Computed values

1. amorphous In-Ga-Zn-O (In:Ga:Zn = 2:1:1), O atom (bonded to 1 In, 1 Ga and 1 Zn; 2.96 Å from the defect) at interstitial H (charge -1; as H on metal; nearest metals Zn at 1.6 Å, In at 1.8 Å, In at 3.2 Å, In at 3.4 Å and Ga at 3.5 Å): HSE06 on r²SCAN geometries (remark: such values missed their lab check; a learned potential made the glass; usually not the lowest form at this charge; includes a lasting rearrangement of the glass) ¹⁷O quadrupolar coupling constant C_Q 5.48 MHz
2. reduced-density amorphous InGaZnO4 (ρ = 5.53 g cm⁻³), O atom (bonded to 2 In and 1 Ga; 3.45 Å from the defect) at an O vacancy holding two H (charge 0; as two H on metals; the missing O was bonded to 4 In; nearest metals In at 2.1 Å, In at 2.3 Å, In at 2.3 Å, In at 2.5 Å and Zn at 3.5 Å): LAK on r²SCAN geometries (remark: such values missed their lab check; a learned potential made the glass; the structure isn't a minimum in HSE06) ¹⁷O quadrupolar coupling constant C_Q 4.55 MHz
3. amorphous In-Ga-Zn-O (In:Ga:Zn = 1:3:2), O atom (bonded to 3 Ga and 1 Zn at 1.86 to 2.09 Å), defect-free, quenched sample 5: HSE06 on r²SCAN geometries (remark: such values missed their lab check; a learned potential made the glass) ¹⁷O quadrupolar coupling constant C_Q -2.21 MHz
4. amorphous In2O3, O atom (bonded to 4 In at 2.10 to 2.24 Å), defect-free, quenched sample 2: r²SCAN with semicore states (remark: such values missed their lab check; a learned potential made the glass) ¹⁷O quadrupolar coupling constant C_Q -2.59 MHz
5. amorphous In-Ga-Zn-O (In:Ga:Zn = 2:2:1), O atom (of a hydroxyl; neighbours Ga at 2.08 Å (which has 5 O), In at 2.23 Å (6 O), In at 2.33 Å (5 O); H at 0.973 Å; 0.97 Å from the defect) at interstitial H (charge +1; as a hydroxyl; nearest metals Ga at 2.5 Å, In at 2.7 Å, Ga at 2.8 Å, Zn at 2.8 Å and In at 2.9 Å): LAK on r²SCAN geometries (remark: such values missed their lab check; a learned potential made the glass) ¹⁷O quadrupolar coupling constant C_Q -6.78 MHz, quadrupole asymmetry parameter η 0.14
6. amorphous Ga2O3 (a-Ga2O3), O atom (bonded to 3 Ga at 1.86 to 1.94 Å) (the lower in coupling of 2 such), defect-free, quenched sample 4: LAK on r²SCAN geometries (remark: such values missed their lab check; a learned potential made the glass) ¹⁷O quadrupolar coupling constant C_Q 5.49 MHz
7. In-Ga-O in the amorphous phase (In:Ga at. ratio 3:1), O atom (bonded to 4 In; 3.26 Å from the defect) at interstitial H (charge -1; as a hydroxyl; nearest metals Ga at 2.5 Å, In at 2.6 Å, In at 2.9 Å, Ga at 3.0 Å and In at 3.1 Å): LAK on r²SCAN geometries (remark: such values missed their lab check; a learned potential made the glass; metals trap two of the electrons, and in HSE06 such forms are almost never as stable as charge +1) ¹⁷O quadrupolar coupling constant C_Q -3.03 MHz
8. In-Zn-O in the amorphous phase (In:Zn at. ratio 2:1), O atom (bonded to 4 In at 2.12 to 2.22 Å), defect-free, quenched sample 1: LAK on r²SCAN geometries (remark: such values missed their lab check; a learned potential made the glass) ¹⁷O quadrupolar coupling constant C_Q -2.41 MHz
9. amorphous In-Ga-Zn-O (In:Ga:Zn = 4:1:1), O atom (bonded to 4 In at 2.13 to 2.29 Å) (the lower in coupling of 2 such), defect-free, quenched sample 4: LAK on r²SCAN geometries (remark: such values missed their lab check; a learned potential made the glass) ¹⁷O quadrupolar coupling constant C_Q -2.00 MHz
10. Ga-Zn-O in the amorphous phase (Ga:Zn at. ratio 5:1), O atom (neighbours Ga at 1.82 Å (which has 4 O), Ga at 1.87 Å (4 O), Zn at 1.93 Å (4 O); 3.18 Å from the defect) at an O vacancy holding two H (charge 0; as two H on metals; the missing O was bonded to 3 Ga; nearest metals Ga at 1.6 Å, Ga at 2.0 Å, Ga at 2.1 Å, Ga at 3.5 Å and Ga at 3.5 Å): HSE06 on r²SCAN geometries (remark: such values missed their lab check; a learned potential made the glass) ¹⁷O quadrupolar coupling constant C_Q 6.10 MHz, quadrupole asymmetry parameter η 0.33
11. amorphous In-Ga-Zn-O (In:Ga:Zn = 4:2:3), O atom (bonded to 2 In and 1 Ga; 3.70 Å from the defect) at interstitial H (charge +1; as a hydroxyl; nearest metals Zn at 2.3 Å, In at 2.4 Å, Ga at 2.5 Å, Zn at 2.7 Å and In at 3.0 Å): DFT (r2SCAN) (remark: such values missed their lab check; a learned potential made the glass; includes a lasting rearrangement of the glass) ¹⁷O quadrupolar coupling constant C_Q 5.98 MHz, quadrupole asymmetry parameter η 0.18
12. In-Zn-O in the amorphous phase (In:Zn at. ratio 1:1), O atom (bonded to 2 In and 1 Zn; to 1 In and 2 Zn without the defect; 2.36 Å from the defect) at interstitial H (charge -1; as H on metal; nearest metals Zn at 1.6 Å, In at 2.1 Å, In at 2.3 Å, Zn at 2.6 Å and Zn at 3.1 Å): DFT (r2SCAN) (remark: such values missed their lab check; a learned potential made the glass; usually not the lowest form at this charge; includes a lasting rearrangement of the glass) ¹⁷O quadrupolar coupling constant C_Q 3.70 MHz, quadrupole asymmetry parameter η 0.41
13. amorphous In-Ga-Zn oxide (In:Ga:Zn = 1:3:6), O atom (bonded to 3 Ga; 3.11 Å from the defect) at an O vacancy (charge +2; the missing O was bonded to 1 Ga and 2 Zn; nearest metals Zn at 1.9 Å, Ga at 2.4 Å, Zn at 2.5 Å, Ga at 2.8 Å and Zn at 3.6 Å): HSE06 on r²SCAN geometries (remark: such values missed their lab check; a learned potential made the glass) ¹⁷O quadrupolar coupling constant C_Q 5.39 MHz
14. amorphous In-Zn oxide (In:Zn = 5:1), O atom (bonded to 3 In; to 4 In without the defect; 1.68 Å from the defect) at interstitial H (charge +1; as a hydroxyl; nearest metals In at 2.5 Å, In at 2.6 Å, In at 2.7 Å, In at 2.9 Å and In at 3.0 Å): LAK on r²SCAN geometries (remark: such values missed their lab check; a learned potential made the glass) ¹⁷O quadrupolar coupling constant C_Q 2.49 MHz
15. Ga-Zn-O in the amorphous phase (Ga:Zn at. ratio 1:2), O atom (bonded to 4 Zn at 1.94 to 2.00 Å) (the higher in coupling of 2 such), defect-free, quenched sample 2: LAK on r²SCAN geometries (remark: such values missed their lab check; a learned potential made the glass) ¹⁷O quadrupolar coupling constant C_Q 1.79 MHz
16. amorphous In-Ga-Zn-O (In:Ga:Zn = 3:2:1), O atom (bonded to 2 In and 1 Ga; 2.47 Å from the defect) at an O vacancy (charge +2; the missing O was bonded to 3 In and 1 Ga; nearest metals In at 2.1 Å, In at 2.5 Å, In at 2.5 Å, Ga at 2.8 Å and Ga at 3.7 Å): DFT (r2SCAN) (remark: such values missed their lab check; a learned potential made the glass) ¹⁷O quadrupolar coupling constant C_Q 5.84 MHz, quadrupole asymmetry parameter η 0.36
17. amorphous In-Ga-Zn-O (In:Ga:Zn = 3:1:2), O atom (bonded to 2 In and 1 Ga; to 3 In and 1 Ga without the defect; 2.89 Å from the defect) at interstitial H (charge +1; as a hydroxyl; nearest metals In at 2.6 Å, In at 2.7 Å, Ga at 2.9 Å, In at 3.0 Å and Ga at 3.1 Å): DFT (r2SCAN) (remark: such values missed their lab check; a learned potential made the glass) ¹⁷O quadrupolar coupling constant C_Q -4.09 MHz, quadrupole asymmetry parameter η 0.75
18. amorphous In-Ga-Zn-O (In:Ga:Zn = 5:1:6), O atom (bonded to 1 In and 3 Zn at 1.95 to 2.20 Å), defect-free, quenched sample 4: r²SCAN with semicore states (remark: such values missed their lab check; a learned potential made the glass) ¹⁷O quadrupolar coupling constant C_Q 3.94 MHz
19. amorphous In-Ga-Zn-O (In:Ga:Zn = 1:1:4), O atom (bonded to 1 In, 1 Ga and 1 Zn at 1.82 to 2.14 Å), defect-free, quenched sample 1: HSE06 on r²SCAN geometries (remark: such values missed their lab check; a learned potential made the glass) ¹⁷O quadrupolar coupling constant C_Q -3.64 MHz
20. amorphous Ga-Zn oxide (Ga:Zn = 1:5), O atom (bonded to 2 Ga and 1 Zn; to 1 Ga and 3 Zn without the defect; 1.91 Å from the defect) at an O vacancy holding two H (charge +2; as one H on metal and a hydroxyl; the missing O was bonded to 2 Ga and 1 Zn; nearest metals Ga at 1.4 Å, Zn at 1.9 Å, Ga at 2.3 Å, Zn at 3.6 Å and Zn at 3.6 Å): HSE06 on r²SCAN geometries (remark: such values missed their lab check; a learned potential made the glass; includes a lasting rearrangement of the glass) ¹⁷O quadrupolar coupling constant C_Q 4.69 MHz
21. amorphous In-Ga-Zn-O (In:Ga:Zn = 1:1:2), O atom (bonded to 1 In and 2 Zn; 2.71 Å from the defect) at an O vacancy holding two H (charge +2; as one H on metal and a hydroxyl; the missing O was bonded to 2 In and 2 Zn; nearest metals Zn at 1.8 Å, In at 2.1 Å, In at 2.4 Å, Zn at 3.0 Å and Ga at 3.4 Å): HSE06 on r²SCAN geometries (remark: such values missed their lab check; a learned potential made the glass) ¹⁷O quadrupolar coupling constant C_Q 4.86 MHz
22. amorphous In-Ga-Zn-O (In:Ga:Zn = 10:1:1), O atom (bonded to 3 In; 3.95 Å from the defect) at interstitial H (charge -1; as a hydroxyl; nearest metals In at 2.6 Å, Ga at 2.7 Å, In at 2.7 Å, In at 2.7 Å and In at 2.8 Å): LAK on r²SCAN geometries (remark: such values missed their lab check; a learned potential made the glass; it may ionize in a larger cell; metals trap two of the electrons, and in HSE06 such forms are almost never as stable as charge +1) ¹⁷O quadrupolar coupling constant C_Q 5.40 MHz